| Crystal | Space group | Functional | Remark | Result |
|---|---|---|---|---|
| Ca₂Si | P4/n, #85 | r2SCAN+rVV10 | - | G-modulus 23 GPa; Young's modulus (Y) 57 GPa |
| UPaLiO₆ | P3₁12, #151 | r²SCAN | - | density 8.68 g cm⁻³; formation energy ΔE_cp relative to the most competing phases 34 meV per atom; E_coh per atom 6.71 eV per atom |
| ZnAg₃O₂ | P31m, #157 | r²SCAN | - | cell volume per atom 14 Å³/atom |
| VSbP | Pmn21 | r2SCAN+rVV10 | - | formation energy from the elements -0.3 eV per atom |
| MnFe2B4 | Immm | r²SCAN | - | formation energy from the elements -0.3 eV per atom |
| Ga₃ZnCo₃ | Pmc2₁, #26 | r²SCAN | - | formation energy from the elements -0.2 eV per atom |
| SbAsTe₂Se | C2/m, #12 | r2SCAN+rVV10 | - | density 6.03 g cm⁻³; formation energy ΔE_cp relative to the most competing phases 2 meV per atom; E_coh per atom 2.84 eV per atom |
| AlCo₆Ta₆ | R3̄m, #166 | r²SCAN | the magnetic order is undecided | net spin moment 0.0 Bohr magnetons per atom |